First-principles data

We ran r²SCAN on a Ga atom (bonded to 4 O; 3.39 Å from the defect) at interstitial H (charge -1; as a hydroxyl; nearest metals Ga at 2.6 Å, Zn at 2.6 Å, Zn at 2.7 Å, In at 3.0 Å and Ga at 3.2 Å) in amorphous InGaZnO4 (remark: such values missed their lab check; a learned potential made the glass; it may ionize in a larger cell; metals trap two of the electrons, and in HSE06 such forms are almost never as stable as charge +1; includes a lasting rearrangement of the glass) and found that its C_Q (e²qQ/h) of ⁷¹Ga is 13.4 MHz and its asymmetry ηQ of the quadrupole coupling tensor is 0.51.